Calculated properties

HSE run on SnP2Se6 [R3, rhombohedral] finished: calculated lowest direct bandgap = 1.59 eV, calculated electronic band gap Eg with SOC included = 1.33 eV, calculated SOC-corrected minimum direct gap = 1.48 eV
r²SCAN run on Mg3Pd4In4 [Immm, orthorhombic] finished: In-site Vzz = -12.5 ×10²¹ V/m², In-site field-gradient asymmetry parameter = 0.47, In quadrupolar coupling constant CQ (absolute value) = 234 MHz, frequency of the uppermost In NQR line = 38.2 MHz
r²SCAN run on PdAg3Au8 [P-1, triclinic] finished: D(EF) with spin-orbit interaction = 0.27 per eV per atom
r²SCAN run on Mg8AgAl2 [Immm, orthorhombic] finished: CIELAB lightness L* = 92, CIELAB a* = 0.00, b* = -2, C* (CIELAB color) = 2